1. Bi1 Pb1 Pd3 [#187]: r2SCAN+rVV10 net magnetic moment μ 0.00 μ_B/atom
2. Cs1 I1 O3 [#160]: DFT-r2SCAN net magnetic moment μ 0.00 μ_B/atom
3. Hf5 N4 Se4 [#10]: r2SCAN+rVV10 net magnetic moment μ 0.00 μ_B/atom
4. Co1 Li2 O3 [#12]: r2SCAN+U net magnetic moment μ 0.00 μ_B/atom
5. Al1 F6 Li1 Rb2 [#139]: DFT-r2SCAN net magnetic moment μ 0.00 μ_B/atom
6. rock-salt CoO: DFT-HSE06 net magnetic moment μ 0.00 μ_B/atom
7. YNiPb [Pnma]: DFT-r2SCAN net magnetic moment μ 0.00 μ_B/atom
8. Bi1 Li1 S2 [#227]: r2SCAN+D4 net magnetic moment μ 0.00 μ_B/atom
9. I1 In1 Li1 [#129]: r2SCAN+rVV10 net magnetic moment μ 0.00 μ_B/atom
10. K1 Sb1 Te2 [#227]: r2SCAN+rVV10 net magnetic moment μ 0.00 μ_B/atom
11. Au5 Sr1 [#191]: DFT-r2SCAN net magnetic moment μ 0.00 μ_B/atom
12. VCuP [Pnma]: DFT-r2SCAN net magnetic moment μ 0.00 μ_B/atom
13. Be4 Li3 Si4 [#139]: DFT-r2SCAN net magnetic moment μ 0.00 μ_B/atom
14. Pt3 Rb2 S4 [#69]: DFT-r2SCAN net magnetic moment μ 0.00 μ_B/atom
15. O6 Sb1 Sr2 Tl1 [#148]: DFT-r2SCAN net magnetic moment μ 0.00 μ_B/atom
16. TcSiP [Cm]: DFT-r2SCAN net magnetic moment μ 0.00 μ_B/atom
17. CsCl-type CaPd [#221]: DFT-r2SCAN net magnetic moment μ 0.00 μ_B/atom
18. O2 S1 Sc2 [#164]: DFT-r2SCAN net magnetic moment μ 0.00 μ_B/atom
19. Cu1 O3 Sc1 [#194]: r2SCAN+rVV10 net magnetic moment μ 0.05 μ_B/atom
20. Li1 Rh2 Sb1 [#225]: DFT-r2SCAN net magnetic moment μ 0.00 μ_B/atom
21. C6 K5 Na1 O18 [#1]: DFT-PBEsol net magnetic moment μ 0.00 μ_B/atom
22. monoclinic KClO₃ [#11]: r2SCAN+rVV10 net magnetic moment μ 0.00 μ_B/atom
23. Cu2 Sr1 Zn1 [#166]: DFT-PBEsol net magnetic moment μ 0.00 μ_B/atom
24. F5 K2 Ni1 [#14]: r2SCAN+U net magnetic moment μ 0.00 μ_B/atom
25. Al1 K1 O8 W2 [#164]: DFT-r2SCAN net magnetic moment μ 0.00 μ_B/atom
26. ordered Zr₀.₅Ti₀.₅Nb [#225]: DFT-r2SCAN net magnetic moment μ 0.32 μ_B/atom
27. Li6TlGe [P4/mmm]: DFT-r2SCAN net magnetic moment μ 0.00 μ_B/atom
28. Cl8 Sn1 Sr3 [#139]: r2SCAN+rVV10 net magnetic moment μ 0.00 μ_B/atom
29. Br6 Hg2 Zn1 [#21]: r2SCAN+rVV10 net magnetic moment μ 0.00 μ_B/atom
30. Fe2 Re1 W2 [#166]: DFT-r2SCAN net magnetic moment μ 1.03 μ_B/atom
31. Cl2 Cs1 I1 [#166]: r2SCAN+rVV10 net magnetic moment μ 0.00 μ_B/atom
32. ordered Cu₂Se₀.₅S₀.₅ [#20]: DFT-r2SCAN net magnetic moment μ 0.00 μ_B/atom